Simulation summary

tungsten (space group Im-3m, no. 229), random distribution of Ge on the W sublattice, concentration of 12.0 per 100 host sites; DFT-PBEsol; typical distance from Ge to the nearest Ge: 3.05 Å; typical distance from Ge to the nearest W: 2.68 Å; typical distance from W to the nearest W: 2.69 Å